DFT results

| Crystal | Symmetry | Case | Method | Density of states within about 0.4 eV of the Fermi level [states/eV per atom] |
|---|---|---|---|---|
| L12 Ni3Ge | Pm-3m | molybdenum dopant on a germanium site, 25% Mo doping | r2SCAN+rVV10 | 0.667 |
| Nb3Te | Pm-3n | - | vdW-DF3-opt1 | 0.542 |